hexagonal ZnTe in P6$_3$mc, neutral Te self-interstitial, 36-atom supercell, Te-rich conditions by PET-OMAD-S (machine-learned potential) (remark: doubtful) => defect formation energy 2.3 eV
monoclinic Cu$_2$Cd$_3$Sn$_3$O$_8$ in C2, neutral Sn vacancy (site 1 of 2), 32-atom simulation cell, with respect to the elemental phases by r2SCAN => defect formation energy 0.9 eV
rhombohedral Zr$_2$MoRh$_3$ in R$\bar{3}$m, neutral Zr vacancy, 24-atom simulation cell, with respect to the elemental phases by PET-OMAD-S (machine-learned potential) => defect formation energy 3.1 eV
tetragonal KCuO in I4/mmm, neutral Cu vacancy, 36-atom simulation cell, with respect to the elemental phases by PW91 (remark: doubtful: it includes the strain energy of another functional's geometry) => defect formation energy 1.2 eV